Calculated properties

Q: What does r2SCAN give for FeCo₂ in I4/mmm, No. 139?
A: The ΔE_f is -0.14 eV/atom.